Simulation summary

* Na4CoO3 (Cc): r²SCAN+U maximum magnetic moment on an individual atom 2.38 Bohr magnetons, μ_0M 0.00 T, energetic preference for ferromagnetism over the lowest-lying alternative ordering -3 meV per magnetic atom
* CoTaP (No. 62): r²SCAN maximum magnetic moment on an individual atom 0.71 Bohr magnetons, μ_0M 0.23 T, magnitude of the spin polarization at the Fermi level 13 %, energetic preference for ferromagnetism over the lowest-lying alternative ordering 16 meV per magnetic atom